Simulation summary

an As dangling bond (backed by three Ga) with added Cl near the interface of HfO2 on GaAs(110), 1.1 Å into the GaAs from interface 2, the lower (110) face of GaAs against HfO2
functional: HSE
remark: one site in one model; a lower structure may be missing; the passivant doesn't stay bonded at the defect; the defect moves or rebonds away from this site; its depth differs with its charge; this method missed its lab check
-1/-2 CTL relative to the GaAs VBM: 0.45 eV